DFT results

Crystal	System	Method	Remark	Result
uncoated RuO<sub>2</sub>(110) substrate	ordered monolayer of the phosphonic acid C12H27O3P (R-PO(OH)2 → RPO3H* + H*, R = dodecyl, H* on a surface anion), surface density 5.1 molecules per nm², 2 in each cell	rev-vdW-DF2	r2SCAN+rVV10's magnetism here may be an artefact; not every molecule is bonded to the surface; protons moved, so the layer isn't quite the equation's product; without spin, though the layer may be magnetic	number of gauche torsions along the tails, N<sub>g</sub> 0 per cell; number of adsorbate–surface bonds averaged over the molecules 1 per molecule; average O–Ru bond length (molecule–surface) 2.08 Å
α-Al<sub>2</sub>O<sub>3</sub> (surface orientation (1-102), no adsorbates)	ordered monolayer of the phosphonic acid C18H39O3P (R-PO(OH)2 → RPO3H* + H*, R = octadecyl, H* on a surface anion), surface density 4.11 molecules per nm², 1 in each cell	rev-vdW-DF2	-	number of gauche torsions along the tails, N<sub>g</sub> 0 per cell; number of adsorbate–surface bonds averaged over the molecules 2 per molecule; average O–Al bond length (molecule–surface) 1.85 Å
pristine (111) facet of Pt	ordered monolayer of the amine C12H27N (R-NH2 → RNH2*, R = dodecyl), surface density 5 molecules per nm², 1 in each cell	rev-vdW-DF2	-	number of gauche torsions along the tails, N<sub>g</sub> 0 per cell; number of adsorbate–surface bonds averaged over the molecules 1 per molecule; d(N_mol–Pt_surf) 2.16 Å
pristine (110) facet of Ta	ordered monolayer of the amine C12H27N (R-NH2 → RNH2*, R = dodecyl), surface density 3.72 molecules per nm², 2 in each cell	rev-vdW-DF2	-	number of gauche torsions along the tails, N<sub>g</sub> 0 per cell; number of adsorbate–surface bonds averaged over the molecules 1 per molecule; average N–Ta bond length (molecule–surface) 2.33 Å
bare AlN(10-10)	ordered monolayer of the phosphonic acid C10H6F17O3P (R-PO(OH)2 → RPO3H* + H*, R = 1H,1H,2H,2H-perfluorodecyl, H* on a surface anion), 3.24 molecules per nm², 1 per cell	rev-vdW-DF2	protons moved, so the layer isn't quite the equation's product	number of gauche torsions along the tails, N<sub>g</sub> 0 per cell; number of adsorbate–surface bonds averaged over the molecules 2 per molecule; average O–Al bond length (molecule–surface) 1.75 Å
bare θ-TaN(0001), ending in Ta	ordered monolayer of the amine C10H6F17N (R-NH2 → RNH2*, R = 1H,1H,2H,2H-perfluorodecyl), surface density 3.84 molecules per nm², 2 in each cell	rev-vdW-DF2	-	number of gauche torsions along the tails, N<sub>g</sub> 0 per cell; number of adsorbate–surface bonds averaged over the molecules 1 per molecule; average N–Ta bond length (molecule–surface) 2.32 Å
clean β-Ga<sub>2</sub>O<sub>3</sub> (010) surface	ordered monolayer of the carboxylic acid C13H26O2 (R-COOH → RCOO* + H*, R = dodecyl, H* on a surface anion), surface density 1.46 molecules per nm², 1 in each cell	rev-vdW-DF2	-	number of gauche torsions along the tails, N<sub>g</sub> 0 per cell; number of adsorbate–surface bonds averaged over the molecules 2 per molecule; average O–Ga bond length (molecule–surface) 1.94 Å
bare WC(0001), ending in W	ordered monolayer of the carboxylic acid C9H18O2 (R-COOH → RCOO* + ½ H2, R = octyl), 5.47 molecules per nm², 2 per cell	rev-vdW-DF2	-	number of gauche torsions along the tails, N<sub>g</sub> 0 per cell; number of adsorbate–surface bonds averaged over the molecules 2 per molecule; average O–W bond length (molecule–surface) 2.12 Å
pristine (111) facet of Ni	ordered monolayer of the alcohol C8H18O (R-OH → RO* + ½ H2, R = octyl), surface density 4.81 molecules per nm², 1 in each cell	rev-vdW-DF2	-	number of gauche torsions along the tails, N<sub>g</sub> 0 per cell; number of adsorbate–surface bonds averaged over the molecules 3 per molecule; average O–Ni bond length (molecule–surface) 1.96 Å
ZrO<sub>2</sub>(-111) (monoclinic, clean surface)	ordered monolayer of the thiol C11H24OS (R-SH → RS* + H*, R = 11-hydroxyundecyl, H* on a surface anion), surface density 4.51 molecules per nm², 2 in each cell	rev-vdW-DF2	protons moved, so the layer isn't quite the equation's product	number of gauche torsions along the tails, N<sub>g</sub> 0 per cell; number of adsorbate–surface bonds averaged over the molecules 1 per molecule; average S–Zr bond length (molecule–surface) 2.78 Å
bare Cu(110)	ordered monolayer of the thiol C18H38S (R-SH → RS* + ½ H2, R = octadecyl), 4.46 molecules per nm², 2 per cell	rev-vdW-DF2	without the metal adatoms that real thiolates bind	number of gauche torsions along the tails, N<sub>g</sub> 0 per cell; number of adsorbate–surface bonds averaged over the molecules 2 per molecule; average S–Cu bond length (molecule–surface) 2.27 Å